Simulation summary

MgPd$_2$Pt (P4/mmm), +2% biaxial strain in the (001) plane, other dimensions held; HSE06 hybrid DFT; N(E) within ~0.2 eV of E$_F$: 0.594 states/eV per atom; mean Fermi speed: 5.272 10⁵ m/s; E(ε) − E(0): 11.29 meV atom⁻¹; half-trace of the in-plane stress tensor (compression negative): 5.681 GPa
Hf$_2$LaZn (P4/mmm); r2SCAN meta-GGA; N(E) within ~0.2 eV of E$_F$: 0.646 states/eV per atom; mean Fermi speed: 3.332 10⁵ m/s; free-carrier plasma energy averaged over all directions: 3.557 eV; ab-plane unscreened plasma frequency: 3.772 eV; orientation-averaged ρλ product: 17.59 10⁻¹⁶ Ω m²; basal-plane ρλ: 15.95 10⁻¹⁶ Ω m²
AgInSe2 (R-3m), -1.5% uniaxial strain along [1-100]; DFT (PBEsol); N(E) within ~0.2 eV of E$_F$: 0.375 states/eV per atom; mean Fermi speed: 4.670 10⁵ m/s; E(ε) − E(0): 1.046 meV atom⁻¹; uniaxial normal stress (compression negative): -1.055 GPa
AlSc$_4$Zr (P4/mmm); rMS-RPBEl; N(E) within ~0.2 eV of E$_F$: 1.167 states/eV per atom
A15 Mo$_3$Si (Pm-3n), on the lattice of Ti3Si; HSE06 hybrid DFT; N(E) within ~0.2 eV of E$_F$: 0.397 states/eV per atom
CN$_2$Ti$_4$ (I-4m2); r²SCAN+D3(BJ)-ATM+SOC; N(E) within ~0.2 eV of E$_F$: 0.654 states/eV per atom
Sr2CoAuP (P4/mmm); r2SCAN meta-GGA; N(E) within ~0.2 eV of E$_F$: 0.468 states/eV per atom
CoIn$_3$Ni$_2$ (Cmmm), on the lattice of Ni2AuIn3; r²SCAN+rVV10; N(E) within ~0.2 eV of E$_F$: 0.581 states/eV per atom; spin polarisation of the electronic states near the Fermi level: -41.46 %; maximum atom-resolved spin moment: 1.862 μ_B
AuGaNi$_2$ (P4/mmm); r2SCAN meta-GGA (remark: doubtful: the average over energy may be far from the value at the Fermi level itself, and can even change the other way); N(E) within ~0.2 eV of E$_F$: 0.477 states/eV per atom
TaTiC (P31m); HSE06 hybrid DFT; N(E) within ~0.2 eV of E$_F$: 0.431 states/eV per atom
CoCu$_5$ (Cmmm); DFT-LDA; N(E) within ~0.2 eV of E$_F$: 0.884 states/eV per atom; spin polarisation of the electronic states near the Fermi level: -62.37 %; maximum atom-resolved spin moment: 1.135 μ_B
Ce$_3$CoSn (Pm-3m); PBEsol+SOC; N(E) within ~0.2 eV of E$_F$: 3.814 states/eV per atom; maximum atom-resolved spin moment: 0.442 μ_B; highest atom-resolved orbital moment m$_L$ in absolute value: 0.300 μ_B
TiCoSi (P-62m), +2.4% uniaxial strain along [11-20], other dimensions held; rev-vdW-DF2; N(E) within ~0.2 eV of E$_F$: 0.760 states/eV per atom
V4SiC2P (P-6m2); r²SCAN+D3(BJ)-ATM; N(E) within ~0.2 eV of E$_F$: 0.522 states/eV per atom
AgCu$_8$ (I4/mmm); optB88-vdW (remark: doubtful: the k-mesh, or the interpolation on it, may be too coarse); N(E) within ~0.2 eV of E$_F$: 0.290 states/eV per atom
Z-phase CrNTa; HISS+SOC; N(E) within ~0.2 eV of E$_F$: 0.267 states/eV per atom
LaRhRu (Imma); r2SCAN meta-GGA; N(E) within ~0.2 eV of E$_F$: 0.710 states/eV per atom
Ga2Sb (P63/mmc), +2.4% uniaxial strain along [0001]; optB86b-vdW; N(E) within ~0.2 eV of E$_F$: 0.413 states/eV per atom
MgRh$_2$Si (Fm-3m); rMS-RPBEl; N(E) within ~0.2 eV of E$_F$: 0.305 states/eV per atom; mean Fermi speed: 4.646 10⁵ m/s
Al$_2$CoCu (P4/mmm); SCAN; N(E) within ~0.2 eV of E$_F$: 0.495 states/eV per atom; mean Fermi speed: 4.874 10⁵ m/s
MoNi$_5$ (Cmmm), at 4 GPa; r²SCAN+SOC; N(E) within ~0.2 eV of E$_F$: 0.861 states/eV per atom
Cu$_2$La$_2$Sn (Cmmm); WC; N(E) within ~0.2 eV of E$_F$: 0.798 states/eV per atom
CGa$_2$Mn$_2$Y (P4/mmm), -3% uniaxial strain along [100], other dimensions held; DFT-LDA; N(E) within ~0.2 eV of E$_F$: 0.646 states/eV per atom; spin polarisation of the electronic states near the Fermi level: -21.33 %; maximum atom-resolved spin moment: 1.075 μ_B
CaIr3B (Pm-3m); HSE06 hybrid DFT; N(E) within ~0.2 eV of E$_F$: 0.315 states/eV per atom; modulus of rigidity (Hill average): 131.9 GPa; Young's modulus E in the Hill approximation: 329.4 GPa; Poisson's ratio from the Hill-averaged bulk and shear moduli: 0.249; polycrystalline longitudinal sound velocity: 5.228 km s⁻¹; polycrystalline transverse sound velocity: 3.023 km s⁻¹